Simulation summary

the gas-phase dissociation PMe2(SMe)⁺ → PMe2⁺ + SMe was studied in ωB97M-V//ωB97X-D3(BJ) (remark: not checked against measurements), where its energy change on dissociation at 0 K equals 2.90 eV. HI* dissociation into H* + I* over Si-terminated PtSi(011) (axis order b < a < c) was studied in RPBE//rev-vdW-DF2 (remark: the saddle is mainly another motion than the bond's breaking; the reactant is unbound in this method, so this means little), where its forward activation barrier from the adsorbed reactant equals 0.07 eV. Within r2SCAN + T-matrix and Boltzmann transport, a substitutional Ti dopant (Ti_Si) in diamond cubic silicon [Fd-3m] (defect conc. 1E20/cm³, charge 0) (remark: this method missed its lab check) is found to have a lattice thermal conductivity reduction at 300 K of 54 % and an increase in inverse thermal conductivity at 300 K of 7.1 m K/kW. Fe on the Al site (Fe_Al) in monoclinic InAl7N8 [Cm] (ordered-alloy cell, site 2a, N coordination number 4, mean interatomic distance to these N atoms 1.91 Å) was studied in DFT (r2SCAN), where its Q_Bader(Fe), q = +2 equals 1.56 e, its Q_Bader(Fe), q = +1 equals 1.54 e, its Q_Bader(Fe), q = 0 equals 1.52 e and its Q_Bader(Fe), q = -1 equals 1.17 e.